DFT results

When Co2Ni2SnSi (Pmc21) is calculated with DFT-PBEsol, the formation enthalpy is -0.3 eV atom⁻¹.
When Zr3Si (Pm-3m, cubic) is calculated with DFT-HSE06, the calculated energy band gap is 0.0 eV. In the lab, Zr3Si (Ti3P type, P42/n) shows a band gap of 0 eV (a metal, no gap).
We ran DFT-PBEsol on NaGaCr2O8 (C2/m) and found that its cell volume per atom is 13 Å^3/atom.
We ran mBEEF on Rh4Cu3Ag2 (Imm2, orthorhombic) and found that its density of states within about 0.2 eV of the Fermi energy is 1.071 states/eV per atom.
When InGaAl5Sb7 (R3m, rhombohedral) is calculated with DFT (LDA) (remark: doubtful: it includes the strain energy of another functional's geometry), the formation enthalpy is -0.1 eV atom⁻¹.
When Nb4Cu3 (I4/mmm, tetragonal) is calculated with DFT-r2SCAN, the calculated energy band gap is 0.0 eV.
When Y2ZrIr3 (P4/mmm, tetragonal) is calculated with LAK, the density of states within about 0.2 eV of the Fermi energy is 0.410 states/eV per atom.
When TiNb3W3Al (R3, rhombohedral) (+1.5% uniaxial deformation along [11-20], cell otherwise fixed) is calculated with DFT-PBEsol, the density of states within about 0.2 eV of the Fermi energy is 0.645 states/eV per atom, the energy relative to the unstrained structure is 3.907 meV/atom and the applied uniaxial stress (σ > 0 for tension) is 5.016 GPa.
We ran DFT-PBEsol on Ga5Sb3S (P63/mcm, hexagonal) and found that its formation enthalpy is 0.0 eV atom⁻¹.
When Cd3HgZn4Se8 (R3m, rhombohedral) is calculated with PET-OMat-S (machine-learned potential), the elastic constant C44 is 17.69 GPa, the polycrystalline Poisson's ratio ν (Hill average) is 0.319, the polycrystalline P-wave velocity is 3.666 km/s, the S-wave velocity of the polycrystalline material is 1.891 km/s and the Debye characteristic temperature from elastic data is 210.6 K.
We ran DFT (LDA) on Ta3TiCr2Pt2 (I4mm) (on the lattice of Ta3TiMo2Pt2) and found that its calculated energy band gap is 0.0 eV.
When Sn3S5Se (R3, rhombohedral) is calculated with r²SCAN+rVV10, the cell volume per atom is 24 Å^3/atom.
When Mg2CuAlS4 (I-42m, tetragonal) is calculated with DFT-HSE06, the calculated Eg^dir is 3.516 eV and the harmonic mean of the directional hole effective masses is 1.408 m₀.
We ran DD-RSH-CAM on GaSbSe (Cm, monoclinic) (at 1 GPa) and found that its calculated Eg^dir is 2.226 eV.
When Y2CoPdC (P4/mmm, tetragonal) is calculated with BEEF-vdW, the cell volume per atom is 18 Å^3/atom.
We ran DFT-PBEsol on ScSH (P-6m2, hexagonal) and found that its elastic constant C33 is 254.5 GPa, its elastic constant C44 is 92.19 GPa, its polycrystalline Poisson's ratio ν (Hill average) is 0.181, its polycrystalline P-wave velocity is 8.182 km/s, its S-wave velocity of the polycrystalline material is 5.104 km/s and its Debye characteristic temperature from elastic data is 731.1 K.
We ran PBE0-1/3 on SnGe2SiO8 (P-4, tetragonal) and found that its calculated energy band gap is 6.7 eV.
We ran SG4 on argyrodite Li6PO5Br and found that its polycrystalline Poisson's ratio ν (Hill average) is 0.267, its polycrystalline P-wave velocity is 6.254 km/s, its S-wave velocity of the polycrystalline material is 3.527 km/s and its Debye characteristic temperature from elastic data is 526.5 K.
When PtSnSe3 (C2/m) is calculated with r²SCAN+rVV10, the density is 6.816 g/cc, the mean distance to the closest neighbouring atom is 2.487 Å, the lattice parameter along the a axis is 15.60 Å, the unit-cell edge length b is 3.748 Å, the c is 9.695 Å and the interaxial angle β in the conventional cell is 108.7 degrees.
When Bi4SnS4 (C2/m) is calculated with DFT-r2SCAN, the mean distance between the S site and its first-shell neighbors is 2.923 Å.
When Hg2Cd2S3Se (P4/mmm, tetragonal) is calculated with BEEF-vdW (remark: doubtful: it includes the strain energy of another functional's geometry), the formation enthalpy is -0.2 eV atom⁻¹.
When ThCu2Sb2 (P-3m1, trigonal) (biaxially strained by +0.75% in the (0001) plane) is calculated with DFT-r2SCAN, the lattice parameter along the a axis is 4.453 Å, the c is 6.936 Å, the density is 8.400 g/cc, the mean distance to the closest neighbouring atom is 2.713 Å, the minimum first-shell distance around Th is 3.213 Å and the maximum first-shell bond length around thorium is 3.398 Å.
When PdAu4Ag (F-43m, cubic) is calculated with SevenNet-l3i5 (machine-learned potential), the cell volume per atom is 19 Å^3/atom.
When ZrGeO4 (zirconium germanate) (C2/m, monoclinic) is calculated with DFT-PBEsol, the electron effective mass is 0.58 m₀.